Calculated properties

compound & symmetry & functional & remark & B0 [GPa] \\
\hline
Al3Co2 & No. 164 & DFT-PBEsol & - & 150 \\
InGa2AlSbP3 & Pm & PET-OMAD-S (machine-learned potential) & - & 67 \\
Rb3SeO4H & P-43m & DFT-PBEsol & - & 23 \\
SrRh2P2 & I4/mmm & DFT-PBEsol & - & 96 \\
F4HgSr & No. 123 & BLYP & doubtful: the cell is unstable against strain in DFT & 87 \\
Cu2Li2S4Ti & No. 121 & PET-MAD-S 1.6 (machine-learned potential) & - & 43 \\
CoCuSn2 & No. 164 & PET-OMat-S (machine-learned potential) & - & 96 \\
BiFr2H6Rb & No. 225 & HSE12 & - & 15 \\
BeCa2O3 & No. 44 & DFT-PBEsol & - & 103 \\
Nb2NiPt & No. 123 & DFT-PBEsol & - & 231 \\
InMgPdSc & No. 216 & DFT-PBEsol & - & 87 \\
Al2Fe3Si & No. 123 & SevenNet-0 (machine-learned potential) & - & 198 \\
Cr3Rb3S5Te & No. 8 & DFT-PBEsol & - & 53 \\
ordered In0.2Ga0.8Sb & No. 119 & DFT-PBEsol & - & 49 \\
Al2GaN4Y & No. 8 & DFT-PBEsol & - & 161 \\
Ge2LaNi8Y & No. 71 & DFT-PBEsol & - & 157 \\